Simulation summary

r2SCAN run on amorphous InGaZnO4, In atom (bonded to 5 O and 1 H; to 6 O without the defect; 1.90 Å from the defect) at interstitial H (charge -1; as H on metal; nearest metals In at 1.9 Å, In at 1.9 Å, Ga at 2.8 Å, Ga at 2.8 Å and Zn at 3.2 Å) (remark: such values missed their lab check, which had only other elements; a learned potential made the glass; usually not the lowest form at this charge; includes a lasting rearrangement of the glass) finished: quadrupole coupling C_Q of ¹¹⁵In = -74 MHz, field-gradient asymmetry η = 0.62
LDA run on AbA BcB AbA BcB AbA BcB polytype of 6-layer MoS2, stacking sequence read from the bottom up, capital letters denote anions (remark: not checked against measurements) finished: spacing between the facing atomic planes of layers 1 and 2 (from the bottom) = 2.888 Å, spacing between the facing atomic planes of layers 2 and 3 (from the bottom) = 2.899 Å, spacing between the facing atomic planes of layers 3 and 4 (from the bottom) = 2.901 Å, spacing between the facing atomic planes of layers 4 and 5 (from the bottom) = 2.899 Å, spacing between the facing atomic planes of layers 5 and 6 (from the bottom) = 2.890 Å